Calculated properties

r²SCAN predicts that monoclinic NaNiUS4 (No. 11) has a sizes of spin moments (with spin-orbit coupling, Ni) of 1.00 μB and a sizes of spin moments (with spin-orbit coupling, U) of 1.43 μB.